DFT results

amorphous InGaZnO₄ quenched at 270 K/ps, Ga atom (bonded to 4 O; 3.49 Å from the defect) at interstitial H (charge -1; as a hydroxyl; nearest metals Zn at 2.6 Å, In at 2.6 Å, In at 2.7 Å, Ga at 3.0 Å and In at 3.4 Å)
functional: LAK on r²SCAN geometries
remark: such values missed their lab check; a learned potential made the glass; metals trap two of the electrons, and in HSE06 such forms are almost never as stable as charge +1
quadrupole interaction constant C_Q of the ⁷¹Ga nucleus: 19.9 MHz